| Formula | System | Theory | Remark | Result |
|---|---|---|---|---|
| substrate-free HfO2 film 5 cation layers thick, cut parallel to the (-111) plane of the monoclinic P21/c crystal | 1×2 surface cell, no adsorbates | r²SCAN+rVV10 | this method missed its lab check | change from the bulk in the spacing between cation layers 1 and 2 (counted from the surface, mean of both faces) 0.5 %; change from the bulk in the spacing between cation layers 2 and 3 (counted from the surface, mean of both faces) 0.1 % |
| free-standing (112) slab of tetragonal (P42/nmc) ZrO2 with 8 cation layers | hkl in the 3.6 × 3.6 × 5.2 Å cell setting, O → 2 F substitution at a coverage of 2 per 37 Å² on each surface | r²SCAN+rVV10 | not checked against measurements | change from the bulk in the spacing between cation layers 1 and 2 (counted from the surface, mean of both faces) -3.8 %; change from the bulk in the spacing between cation layers 2 and 3 (counted from the surface, mean of both faces) 3.3 %; change from the bulk in the spacing between cation layers 3 and 4 (counted from the surface, mean of both faces) -0.1 %; change from the bulk in the spacing between cation layers 4 and 5 (counted from the surface, mean of both faces) 1.0 % |